Task: estimate the DD-r²SCAN result for a complex of a nitrogen dopant on an oxygen site and a scandium dopant on a hafnium site in monoclinic HfO$_2$ in P2$_1$/c (in its lowest form at each charge) (remark: the supercell may bias an open shell's anisotropy; not checked against measurements).
Answer: minimum eigenvalue of the elastic dipole tensor P(q = +1), electron chemical potential at the VBM (positive for a defect that expands the host) -0.5 eV, median eigenvalue of P$_{ij}$ for q = +1 and E$_F$ = E$_v$ (positive = lattice expansion) 1.1 eV and highest elastic dipole principal value for the defect with charge +1, Fermi level at the top of the valence band (expansion positive) 7.6 eV

Q: What does DD-r²SCAN give for Zn on Ga's site next to a vacancy of N in wurtzite GaN in P63mc (in its lowest form at each charge) (remark: not checked against measurements)?
A: The minimum eigenvalue of the elastic dipole tensor P(q = +2), electron chemical potential at the VBM (positive for a defect that expands the host) is 9.4 eV, the median eigenvalue of P$_{ij}$ for q = +2 and E$_F$ = E$_v$ (positive = lattice expansion) is 15.1 eV and the highest elastic dipole principal value for the defect with charge +2, Fermi level at the top of the valence band (expansion positive) is 16.8 eV.